Simulation summary

| formula | space group | case | functional | remark | result |
|---|---|---|---|---|---|
| MnCoP4 | P2/m | on the lattice of MnRuP4 | r2SCAN+rVV10 | - | electronic DOS in a window of about ±0.2 eV centered on the Fermi energy 0.173 states/eV per atom; spin polarization near the Fermi level -51.13 %; largest local spin magnetic moment μ_spin 0.823 Bohr magnetons |
| RbYS₂ | P6₃/mmc | - | r2SCAN50+SOC | - | theoretical direct gap E_g,dir 6.621 eV |
| Ni₂Ir | P-6m2 | - | PET-OMat-S (machine-learned potential) | - | c44 67.86 GPa; Poisson's ratio (Hill) 0.330; longitudinal wave speed c_L in a polycrystal 5.055 km s⁻¹; transverse elastic wave velocity in the polycrystal 2.549 km s⁻¹; Debye temperature derived from elastic moduli 367.6 K |
| Y₂SeO₅ | Aem2 | - | rVV10 | - | lowest Γ-point phonon frequency excluding acoustic modes (imaginary reported as negative) -88.14 cm⁻¹ |
| Ba₂SrWO₆ | Fm-3m | - | DD-r2SCANH | - | theoretical band-gap energy 5.2 eV |
| HfZr3O | Pm-3m | - | MACE-MPA-0 (machine-learned potential) | without LO-TO splitting | highest-frequency Γ mode without LO–TO splitting 376 cm⁻¹ |
| SrCa2Se3 | P-3m1 | - | PBEsol+SOC | - | theoretical band-gap energy 1.9 eV |
| germanium antimonide | Fm-3m | - | r²SCAN | - | volume 24 Å³/atom |